near-interface Si dangling bond (back bonds: 2 Si, 1 O) in Al₂O₃ on Si(001) (0.6 Å into the Si from interface 1, the upper (001) face of Si against Al2O3, total charge -1, reaction: Si-H → H in one of that atom's back bonds) was studied in r²SCAN + harmonic transition-state theory (remark: one path at one site in one model; a carrier stays in the bands, so the reacting atoms have another charge; only H's modes are counted, with one too many at the saddle; no tunnelling; the same calculation in HSE06 missed its lab check), where its hydrogen/deuterium rate ratio of the forward reaction at 125 °C equals 1.4 and its hydrogen/deuterium rate ratio of the forward reaction at 400 °C equals 1.2. a V_N–OH complex near the Si₃N₄/Si(001) interface (0.1 Å into the Si from interface 1) was studied in HSE06 (remark: one site in one model; the passivant doesn't stay bonded at the defect; this method missed its lab check), where its isotropic 29Si hyperfine splitting constant of the atom bearing the most spin density, in the +1 charge state equals -238.4 MHz. Within HSE06, H_i in the interfacial region of Si₂N₂O on Si(001) (1.3 Å into the Si from interface 2, bonded to 2 Si at charge +1, bonded to 1 Si at charge -1) (remark: one site in one model) is found to have a total spin magnetization in charge state -1 of 0.00 μ_B, a shortest bond length of the H atom, to Si, charge state -1 of 1.581 Å and an IAO charge of the H atom, charge state -1 of -0.23 e. Within r²SCAN ΔSCF on HSE06+D3(BJ) geometries, an O atom (bonded to 3 Hf at 2.00 to 2.30 Å; 3.5 Å from the defect's centre; 6.7 Å into the amorphous HfO2 from the interface) at an O vacancy (charge +2; 6.2 Å into the amorphous HfO2 from the interface) in a stack of amorphous HfO₂/monolayer WS₂ stack (remark: atoms' shifts narrowly missed their lab check; one small model of the interface; includes a wider rearrangement of the stack) is found to have a ΔBE(O 1s) vs. the interior mean of defect-free amorphous HfO₂ of 0.39 eV. the surface reaction P(CH₃)₂* → PCH₃* + CH₃* on θ-phase CuAl₂(101) (Al/Cu termination) was studied in harmonic transition-state theory on RPBE//rev-vdW-DF2 (remark: the surface itself rearranges), where its log10 k_fwd (s⁻¹) at 200 °C equals -4.4, its log10 k_fwd (s⁻¹) at 300 °C equals -1.4, its log10 k_fwd (s⁻¹) at 400 °C equals 0.7 and its common logarithm of the rate constant of the back reaction in s⁻¹ per site, at 300 °C and unit coverages equals -2.3. Within rev-vdW-DF2, gaseous Au3(C5HF6N2)3 (C5HF6N2 has SMILES FC(F)(F)c1cc(C(F)(F)F)[n-]n1) (from the crystal with space group P-1, 2 formula units per primitive cell) is found to have a permanent dipole moment of 0.06 D and a mean Au-N bond length of 2.002 Å. A defect pair of a B-on-Al substitution and a Zr-on-Al substitution in wurtzite aluminum nitride (P6₃mc) (charge -1, spin 1, about Cs symmetry, nucleus: Zr with 5 N at 2.13 to 2.60 Å, part of the defect and with the most spin) was studied in HSE06 (remark: hardly checked against measurements for such a metal; sensitive to the k-mesh; much of the isotropic part may be the PAW potential's error; the isotropic part is numerically unsure by about 3 MHz; the orbital term is left out, and may be large; the isotropic part lacks core polarization), where its ⁹¹Zr isotropic hyperfine coupling constant equals 4.64 MHz. The band of the O-H stretch of OH bonded to Hf (one mode per cell) at the reacting site before the step O-H* + MoO2Cl2 → O-MoO2Cl* + HCl on amorphous HfO₂ with a surface OH density of 6.7 nm⁻² (1.2 nm² cell) was studied in rev-vdW-DF2 (remark: such values missed their lab check in r2SCAN+rVV10; one small patch, and a learned potential made the glass), where its harmonic vibrational frequency equals 3722 cm⁻¹. Nb migration by the interstitial mechanism in TaB2 (P6/mmm) was studied in PBEsol on r²SCAN geometries (remark: not checked against measurements), where its migration energy in the (001) plane equals 1.16 eV, its Em (3D), upper bound equals 1.98 eV, its formation energy of the highest transition state for Nb migration, referenced to bulk Nb equals 12.66 eV, its true interstitial energy above the ground-state configuration on a host lattice site equals 0.08 eV and its interstitial migration energy Em along a path that never takes a substitutional site equals 1.90 eV. the reactant complex of the gas-phase protolysis AlH(CH3)2 + CH3CH2OH → Al(CH3CH2O)(CH3)2 + H2 (singlet) was studied in ωB97X-D3(BJ), where its S_rel (298 K, 1 bar, separated reactants as zero) equals -167.0 J/(mol K) and its overall charge on the first reactant's atoms by Hirshfeld (stockholder) partitioning equals -0.31 e. Within optB88-vdW//rev-vdW-DF2, adsorbed F atom on the Si-terminated (110) surface of Mo₃Si carrying 14.8 preadsorbed Si per nm² (1.35 nm² cell) (remark: the same calculation in rev-vdW-DF2 missed its lab check on clean surfaces; the surface itself rearranges; the layer rearranges into a higher form than its reference, and a lower one may exist; an adsorbed state may be short-lived; the layer has a lower arrangement that the search missed) is found to have an adsorption energy E_ads (negative = bound) of -5.49 eV and an adsorption energy relative to that on the clean surface (positive = destabilized) of -0.41 eV. interstitial H near the interface of pseudomorphic Si on Si0.75Ge0.25(001) (2.7 Å into the Si0.75Ge0.25 from interface 1, bonded to 2 Si at charge +1, bonded to 1 Si at charge -1) was studied in HSE06 (remark: one site in one model), where its total spin magnetization in charge state 0 equals 1 μ_B, its shortest bond length of the H atom, to Si, charge state 0 equals 1.631 Å, its IAO charge of the H atom, charge state 0 equals -0.11 e and its Hirshfeld spin moment of the Si atom carrying the most spin, charge state 0 equals 0.19 μ_B.